Calculated properties

[RPBE + dilute-defect thermodynamics] Pd2Si [P-62m], off-stoichiometric, +0.2 at.% Si (remark: the same calculation in r2SCAN missed its lab check on diffusion in compounds; may not be converged with the cell's size; the crystal distorts easily, so it may depend on the cell): E_a = E_f + E_m for diffusion along [001] mediated by Pd antisite-vacancy pairs at 300 °C, effective value = 4.14 eV